According to PET-OMat corrected by BEEF-vdW, by classical dynamics, F7 Nb1 Sc1 (#102) (element: F, temperature: 800, vacancies: 4) has a log10 of the F tracer diffusion coefficient (or its upper bound) at 800 K with 4% F vacancies, from MD with a DFT-corrected potential of -5.46 cm²/s and a log₁₀ of the MD-simulated 800 K F ionic conductivity σ (F vacancy fraction 4%, DFT-corrected machine-learning potential, may be an upper limit) of -0.72 S/cm. According to HSE06, Cu4Si5O12 (I-4) has a calculated band gap of 4.01 eV.